Computed values

A pair made of Mg replacing Si and H in an interstitial position in 4H-SiC (4H polytype, charge 0, spin 1/2, on the quasi-cubic site of Si, about C1 symmetry, nucleus: Si with 4 C at 1.86 to 1.91 Å, 1.87 Å from the atom with the most spin) was studied in HSE06 (remark: the isotropic part lacks core polarization), where its isotropic HFCC of ²⁹Si equals 25.5 MHz and its anisotropic ²⁹Si hyperfine constant b (A∥ = a + 2b) equals 0.36 MHz.

Within DD-PBE0 on HSE06 geometries, interstitial Pt in beta-Si3N4 [P63/m] (charge +1, spin 1/2, about Ci symmetry, nucleus: Si with 4 N at 1.71 to 1.77 Å, 2.8 Å from the atom with the most spin, mean of 2 alike) (remark: the isotropic part lacks core polarization) is found to have an isotropic HFCC of ²⁹Si of 4.27 MHz and an anisotropic ²⁹Si hyperfine constant b (A∥ = a + 2b) of -0.50 MHz.

Within HSE06, B on Si's site next to interstitial Fe in diamond cubic Si [Fd-3m] (charge +1, spin 2, about Cs symmetry, nucleus: Si with 1 B at 2.10 Å and 3 Si at 2.39 Å, 4.27 Å from the atom with the most spin) (remark: the isotropic part lacks core polarization) is found to have an isotropic HFCC of ²⁹Si of -9.79 MHz and an anisotropic ²⁹Si hyperfine constant b (A∥ = a + 2b) of -1.23 MHz.

Within DD-PBE0 on HSE06 geometries, C in an interstitial position in zinc-blende Si₀.₅Ge₀.₅ [F4̄3m, #216] (an ordered alloy, charge +1, spin 1/2, about C2v symmetry, nucleus: Si with 4 Ge at 2.38 to 2.40 Å, 6.94 Å from the atom with the most spin, mean of 4 alike) (remark: sensitive to the k-mesh; the isotropic part lacks core polarization) is found to have an isotropic HFCC of ²⁹Si of -3.88 MHz and an anisotropic ²⁹Si hyperfine constant b (A∥ = a + 2b) of -0.05 MHz.